DFT results

orthorhombic Ni3PtS4 in Fmmm
functional: PET-OMat-S (machine-learned potential)
transverse speed of sound in a polycrystal: 2.098 km/s
elastic Debye temperature: 276.4 K

orthorhombic CuNi2In in Cmcm
functional: SevenNet-l3i5 (machine-learned potential)
transverse speed of sound in a polycrystal: 2.027 km/s
elastic Debye temperature: 287.2 K

monoclinic Al6P5As in C2
functional: r2SCAN
transverse speed of sound in a polycrystal: 4.414 km/s
elastic Debye temperature: 530.0 K

Nb3V3CoRh in R3
functional: HISS
transverse speed of sound in a polycrystal: 3.474 km/s
elastic Debye temperature: 473.3 K